With HSE, we obtain for interstitial B in Ge4SeS3 [P-1] (an ordered alloy) (remark: this charge state isn't settled) a B–S nearest-neighbour bond length for charge +3 of 1.91 Å, a B–S nearest-neighbour bond length for charge +1 of 1.90 Å, a B–S nearest-neighbour bond length for charge -1 of 1.91 Å, a B–S nearest-neighbour bond length for charge -2 of 1.80 Å and a B–S nearest-neighbour bond length for charge -3 of 1.83 Å.